Computed values

B2GP-PLYP-D3(BJ)//ωB97X-D3(BJ) predicts that gaseous RuBr2(CO)2 (name: dibromodicarbonylruthenium) (remark: not checked against measurements; a ground state's spin is unsure) has an adiabatic ionization energy of 8.99 eV.
ωB97M-V//ωB97X-D3(BJ) gives gaseous YCl(SH) (name: chloro(sulfanyl)yttrium) (remark: not checked against measurements) an adiabatic ionization energy of 6.34 eV.
ωB97M-V//ωB97X-D3(BJ) predicts that gaseous SiH2(OPh) (name: dihydrido(phenoxo)silicon) (remark: not checked against measurements) has an adiabatic ionization energy of 6.92 eV.
PBE0-D3(BJ)//ωB97X-D3(BJ) predicts that gaseous AlMe(iBu) (name: isobutyl(methyl)aluminium) has an adiabatic ionization energy of 5.81 eV.